Computed values

We ran DD-r2SCAN on the point defect Zn_Si in 4H-SiC (on the hexagonal site of Si, net spin 1 μB at charge -1 and 0 μB at charge -2) (remark: from an extrapolated curve; such barriers missed their lab check, and real ones can be far lower) and found that its classical capture barrier from the configuration-coordinate curves (hole capture at charge -2) is 1.09 eV. We ran DFT (r2SCAN) on F on O's site next to S on O's site in alpha-quartz SiO2 (P3221) (net spin 1 μB at charge 0 and 0 μB at charge -1, in a metastable form at charge 0) (remark: it has rearranged away from the named sites; one charge is never the lowest (negative U); one vibration describes it poorly; such barriers missed their lab check, and real ones can be far lower) and found that its classical capture barrier from the configuration-coordinate curves (electron capture at charge 0) is 0.01 eV and its Marcus capture barrier (electron capture at charge 0) is 0.03 eV. We ran hybrid DFT (HSE06) on S_Ge–V_Ge in diamond-cubic Ge (Fd-3m, #227) (net spin 1 μB at charge -1 and 0 μB at charge -2) (remark: less sure for a partly filled level; depends on the cell's size; from an extrapolated curve; such barriers missed their lab check, and real ones can be far lower) and found that its classical capture barrier from the configuration-coordinate curves (electron capture at charge -1) is 0.18 eV and its classical capture barrier from the configuration-coordinate curves (hole capture at charge -2) is 0.93 eV. We ran DD-r2SCAN on Sn_Ga–F_i in monoclinic InGaZnO4 (P2/m, #10) (with its cations ordered, net spin 1 μB at charge +1 and 0 μB at charge 0) (remark: one vibration describes it poorly; such barriers missed their lab check, and real ones can be far lower) and found that its classical capture barrier from the configuration-coordinate curves (electron capture at charge +1) is 0.11 eV.